## Ru10Ir17 (F-43m)
PBEsol results
bulk modulus B0: 372 GPa